Computed values

When Lu₂ZrO₅ (lutetium zirconium oxide) in P1̄ (face: (0 1 -3)) is calculated with r²SCAN, the share of the equilibrium shape on {01−3} is 25 %.